compound; space group; case; theory; remark; band gap of the r2SCAN run from which G0W0 starts [eV]
Ag2In2S3Se; C2; -; derived from DFT (r2SCAN); -; 0.74
1T-Li2NiO2; -; start: r²SCAN; DFT (r2SCAN); -; 2.97
AgCuGa2Se4; I-42m; -; derived from DFT (r2SCAN); -; 0.16
TmCoO3; Pnma; -; derived from DFT (r2SCAN); 4f levels left out; 1.13